Simulation summary

YRu2Zn20 in Fd-3m
functional: r²SCAN
ΔEf: -0.20 eV atom⁻¹

SrMgAu2Ge in #44
functional: r²SCAN
reflectance (λ = 450 nm): 48 %
reflectance (λ = 550 nm): 55 %
reflectance (λ = 633 nm): 54 %
reflectance (λ = 650 nm): 54 %

NiPdGe2 in #11
functional: r²SCAN
abs(CQ) for Pd: 51.0 MHz
Pd NQR frequency ν_NQR (highest line): 15.2 MHz

Ti5WRh4 in #123
functional: r²SCAN
density ρ: 9.27 g/cm^3

Sr2As2O7 in #12
functional: r²SCAN
average Bader charge of Sr: 1.69 e
average Bader charge of As: 2.87 e
average Bader charge of O: -1.30 e

Li2CuCl4 in #12
functional: r2SCAN+U
V/N: 19.1 Å³/atom

Ti2Ga3 in #83
functional: r²SCAN
reflectance (λ = 450 nm): 50 %
reflectance (λ = 550 nm): 49 %
reflectance (λ = 633 nm): 51 %
reflectance (λ = 650 nm): 52 %

Nb3AuN in #63
functional: r²SCAN
real part of the dielectric constant at a wavelength of 633 nm: 2.8
ε2 at 633 nm: 26

Hf3Ir5 in #65
functional: r²SCAN
imaginary part of the interband dielectric function at 3 eV: 20
imaginary part of the interband dielectric function at 5 eV: 14

Sc5Mg4Ag in P4/mmm
functional: r²SCAN
dNN(Sc–Ag): 2.98 Å
dNN(Sc–Mg): 3.09 Å

V4Mn5Fe in #123
functional: r²SCAN
imaginary part of the interband dielectric function at 3 eV: 24
imaginary part of the interband dielectric function at 5 eV: 9.4

Na2Ca3Si6O16 in P-1
functional: r²SCAN
mean atoms-in-molecules (AIM) basin volume for Na: 9.1 Å^3
mean atoms-in-molecules (AIM) basin volume for Ca: 12.7 Å^3
mean atoms-in-molecules (AIM) basin volume for Si: 2.8 Å^3
mean atoms-in-molecules (AIM) basin volume for O: 17.6 Å^3

Ce2PuN4 in #55
functional: r²SCAN
average Bader charge of Ce: 1.99 e
average Bader charge of Pu: 2.11 e
average Bader charge of N: -1.52 e

MgGaAs in #5
functional: r2SCAN shifted to the HSE06 gap
long-wavelength refractive index: 3.93
high-frequency relative permittivity: 15.5
589 nm refractive index: 4.01
birefringence Δn at long wavelengths: 0.933
Δn(589 nm): 2.501
threshold energy for direct absorption of 1 per micrometer: 0.69 eV

CaMg9Au3 in #12
functional: r²SCAN
resistivity–mean free path product along the worst axis: 16.7 ×10⁻¹⁶ Ω m²

Cu2RhSn in P4/mmm, 119Sn Mössbauer spectrum
functional: r²SCAN
Sn isomer shift δ (vs. CaSnO3 or SnO2): 1.45 mm/s
Mössbauer quadrupole splitting of tin: -0.73 mm/s
electric field gradient (EFG) Vzz at tin nuclei: 8.85 ×10²¹ V/m²
tin electric field gradient (EFG) asymmetry parameter: 0.00

Cu2ZnGeSe2S2 in #42
functional: r²SCAN
electric field gradient (EFG) Vzz at selenium nuclei: 29.9 ×10²¹ V/m²
selenium electric field gradient (EFG) asymmetry parameter: 0.53
electric field gradient (EFG) Vzz at sulfur nuclei: 12.1 ×10²¹ V/m²
sulfur electric field gradient (EFG) asymmetry parameter: 0.20
abs(CQ) for S: 20.2 MHz
S NQR frequency ν_NQR (highest line): 10.2 MHz

Rb2CaCrCl6 in #139
functional: r2SCAN+U+rVV10 shifted to the HSE06 gap
threshold energy for direct absorption of 1 per micrometer: 3.22 eV
computed blueshift of the absorption onset from the bandgap: 0.15 eV
threshold energy for direct absorption of 10 per micrometer: 6.13 eV
absorption coefficient at 589 nm from direct transitions: 0.00 per μm
maximum theoretical PV efficiency for a 0.5-micrometer-thick absorber (direct absorption only): 1.1 %

Ca2PtAuN in #123
functional: r²SCAN
total DOS at the Fermi energy calculated with SOC: 0.37 per eV per atom

K6SI2Cl2 in #12
functional: r2SCAN + SOC
spin-orbit split-off energy: 0.059 eV
spin-splitting energy ΔE (VB): 0.00 meV
α (VB spin splitting): 0.00 eV Å
spin splitting of the conduction band: 0.00 meV
SOC-induced spin-splitting parameter α (conduction band): 0.00 eV Å

CuIrTeO6 in #15, Ir-193 Mossbauer data
functional: r²SCAN
isomeric shift of iridium referred to Ir metal: -0.77 mm/s

YMn4P2 in #136
functional: r²SCAN
DOS at the Fermi level: 0.63 per eV per atom

CdCoPu2O8 in #65
functional: r2SCAN+U
computed VBM–CBM gap: 0.98 eV

Ca2Pd3Bi in #166
functional: r²SCAN
stiffness coefficient c11: 131 GPa
stiffness coefficient c12: 49.5 GPa
stiffness coefficient c13: 65.2 GPa
stiffness coefficient c33: 136 GPa
stiffness coefficient c44: 21.6 GPa
stiffness coefficient c14: 6.1 GPa

NaLiCeBr6 in #163
functional: r2SCAN+rVV10
V/N: 30.0 Å³/atom

Sc4CoIn in Immm
functional: r²SCAN
3d orbital population per Sc atom (occupied states): 1.8
scandium 3d band centre (filled states only, Fermi level at zero): -1.36 eV
3d orbital population per Co atom (occupied states): 7.9
cobalt 3d band centre (filled states only, Fermi level at zero): -1.96 eV
5s orbital population per In atom (occupied states): 1.3
indium 5s band centre (filled states only, Fermi level at zero): -5.65 eV

CaLaCuS3 in #62
functional: r2SCAN shifted to the HSE06 gap
computed blueshift of the absorption onset from the bandgap: 0.29 eV
threshold energy for direct absorption of 10 per micrometer: 3.36 eV
absorption coefficient at 589 nm from direct transitions: 0.26 per μm
maximum theoretical PV efficiency for a 0.5-micrometer-thick absorber (direct absorption only): 16.5 %

Ca2Ir5SnSi2 in #127, Ir-193 Mossbauer data
functional: r²SCAN
average isomer shift relative to Ir metal: -0.41 mm/s

ScAg6Al6 in #71
functional: r²SCAN
mean atoms-in-molecules (AIM) basin volume for Sc: 12.8 Å^3
mean atoms-in-molecules (AIM) basin volume for Ag: 22.6 Å^3
mean atoms-in-molecules (AIM) basin volume for Al: 12.0 Å^3

LaPdIn2 in Cmcm
functional: r²SCAN
reflectance (λ = 450 nm): 53 %
reflectance (λ = 550 nm): 56 %
reflectance (λ = 633 nm): 57 %
reflectance (λ = 650 nm): 56 %

Ti4NbIr5 in #123
functional: r²SCAN
ΔEf: -0.88 eV atom⁻¹

KCaPrCl6 in #163
functional: r2SCAN+rVV10 shifted to the HSE06 gap
long-wavelength refractive index: 1.65
high-frequency relative permittivity: 2.71
589 nm refractive index: 1.67
birefringence Δn at long wavelengths: 0.024
Δn(589 nm): 0.026
Vd: 41